Simulation summary

formula & space group & case & method & remark & result & experiment \\
\hline
LiZrNbCo & Pmm2 & - & GGA-PBE & - & ρ_calc 6.543 g cm⁻³; mean nearest-neighbour distance 2.601 Å; lattice parameter a 2.929 Å; lattice parameter b 4.389 Å; c lattice constant 9.873 Å; average Co-site bond length (11 nearest neighbors) 2.740 Å & - \\
Lu2ZrN2S2 & P-6m2 & - & RPBE & doubtful: it includes the strain energy of another functional's geometry & formation energy -1.37 eV/atom & - \\
CuAl2O4 spinel & - & - & r²SCAN & - & ρ_calc 4.585 g cm⁻³; mean nearest-neighbour distance 1.914 Å; lattice parameter a 8.072 Å; average Cu-site bond length (4 nearest neighbors) 1.951 Å & density 4.6 g/cm³ (spinel, X-ray density), a = 8.086 Å (partly inverse spinel, inversion parameter 0.20) \\
NiO8Cl2 & - & sheet, +0.5% biaxial strain in its plane & RPBE+U & - & electron affinity (EA) 4.50 eV & - \\